DFT results

Compound, Space group, Case, Theory, Remark, Result
cubic SiC, F-43m, "B on C's site at the C core of the Lomer edge dislocation, Burgers vector 1/2⟨110⟩, line along ⟨110⟩, glide plane (001), core structure: 5/7 ring, one defect per 12.3 Å of line", HSE06 on r2SCAN geometries, not checked against measurements; the crystal between the cell's cores is strongly sheared, "equilibrium charge state q at the dislocation core for EF = E_VBM + Eg/2 0.00 e; ground-state charge of the defect in bulk material away from the dislocation, EF at the middle of the band gap -1 e; (+1/0) transition level above the bulk valence band maximum for the defect at the dislocation core 0.79 eV; (0/-1) transition level above the bulk valence band maximum for the defect at the dislocation core 1.15 eV; (+1/0) transition level above the bulk valence band maximum for the defect in bulk material 0.13 eV; (0/-1) transition level above the bulk valence band maximum for the defect in bulk material 0.67 eV"
an extra Y atom in hydrogenated amorphous silicon carbide (SiC:H) with 42% H, -, Fermi level at mid-gap, DD-PBE0 on r2SCAN geometries, not checked against measurements; the glass is a bond-switching model, minimum-energy charge state q 1 e
GaSb, F-43m, "Si on Ga's site at the Ga core of the 90° Shockley partial, Burgers vector 1/6⟨112⟩, line along ⟨110⟩, glide plane (111), core structure: glide set, with the double-period reconstruction, one defect per 17.3 Å of line", HSE06 on r2SCAN geometries, not checked against measurements; an electronic state is unsure, "equilibrium charge state q at the dislocation core for EF = E_VBM + Eg/2 1 e; ground-state charge of the defect in bulk material away from the dislocation, EF at the middle of the band gap 1 e"
cubic Ge, Fd-3m, "Te on Ge's site at the Lomer edge dislocation, Burgers vector 1/2⟨110⟩, line along ⟨110⟩, glide plane (001), core structure: 5/7 ring, one defect per 16.1 Å of line", HSE06 on r2SCAN geometries, not checked against measurements; an electronic state is unsure; the crystal between the cell's cores is strongly sheared, "thermodynamically stable defect charge state at the core, EF at 12% of the band gap above the VBM 1 e; thermodynamically stable defect charge state in bulk, EF at 12% of the band gap above the VBM 2 e; (+2/+1) transition level above the bulk valence band maximum for the defect in bulk material 0.60 eV"
added Ag atom in a-Si3N4, -, EF = (E_VBM + E_CBM)/2, DFT (r2SCAN), not checked against measurements; a learned potential made the glass; the guest binds to a flaw of the glass in some cells, minimum-energy charge state q 1 e
hexagonal GaN, P63mc, "P on N's site at the perfect basal screw dislocation, Burgers vector 1/3⟨11-20⟩, line along ⟨11-20⟩, core structure: shuffle set, in the middle of a six-membered ring, one defect per 12.7 Å of line", HSE06 on r2SCAN geometries, not checked against measurements, "equilibrium charge state q at the dislocation core for EF = E_VBM + Eg/2 0.00 e; ground-state charge of the defect in bulk material away from the dislocation, EF at the middle of the band gap 0.00 e; (+2/0) transition level above the bulk valence band maximum for the defect at the dislocation core 1.29 eV; (+1/0) transition level above the bulk valence band maximum for the defect in bulk material 0.05 eV"
cubic AlSb, F-43m, "Sb vacancy at the Al core of the 30° Shockley partial, Burgers vector 1/6⟨112⟩, line along ⟨110⟩, glide plane (111), core structure: glide set, with its core atoms paired along the line, one defect per 17.5 Å of line", HSE06 on r2SCAN geometries, not checked against measurements, "equilibrium charge state q at the dislocation core for EF = E_VBM + Eg/2 -1 e; ground-state charge of the defect in bulk material away from the dislocation, EF at the middle of the band gap -1 e; (+3/+1) transition level above the bulk valence band maximum for the defect in bulk material 0.14 eV; (+1/-1) transition level above the bulk valence band maximum for the defect in bulk material 0.70 eV; (-1/-3) transition level above the bulk valence band maximum for the defect in bulk material 1.17 eV"
cubic CdTe, F-43m, "interstitial Cu at the Te core of the 30° Shockley partial, 1/6⟨112⟩ Burgers vector, ⟨110⟩ line direction, (111) glide plane, lowest-energy core among those tried, defects 18.5 Å apart along the line", HSE06 on r2SCAN geometries, not checked against measurements, "thermodynamically stable defect charge state at the core, EF at 57% of the band gap above the VBM 1 e; thermodynamically stable defect charge state in bulk, EF at 57% of the band gap above the VBM 1 e"
added Zn atom in a-Si:H (H content 10 at.%), -, EF = (E_VBM + E_CBM)/2, DD-PBE0 on r2SCAN geometries, not checked against measurements; a learned potential made the glass; no lower charge was tried, minimum-energy charge state q 0.00 e
an extra Pt atom in fluorosilicate glass (SiOF) with 7% F, -, Fermi level at mid-gap, PBEsol on r2SCAN geometries, not checked against measurements; the glass is a bond-switching model, minimum-energy charge state q 0.00 e
cubic Si, Fd-3m, "Mo on Si's site at the perfect 60° dislocation, Burgers vector 1/2⟨110⟩, line along ⟨110⟩, glide plane (111), core structure: glide set, with a 5/7 ring and its core atoms paired along the line, one defect per 15.4 Å of line", HSE06 on r2SCAN geometries, not checked against measurements, "equilibrium charge state q at the dislocation core for EF = E_VBM + Eg/2 0.00 e; ground-state charge of the defect in bulk material away from the dislocation, EF at the middle of the band gap 0.00 e; (+1/0) transition level above the bulk valence band maximum for the defect at the dislocation core 0.51 eV; (0/-1) transition level above the bulk valence band maximum for the defect in bulk material 1.12 eV"
an extra Zn atom in amorphous La2O3, -, Fermi level at mid-gap, PBEsol on r2SCAN geometries, not checked against measurements; a learned potential made the glass, minimum-energy charge state q 2 e